Crystal & Symmetry & Functional & Enthalpy of formation [eV atom⁻¹] \\
\hline
La2NiTiO6 & P21/c & r²SCAN+U+rVV10 & -3.26 \\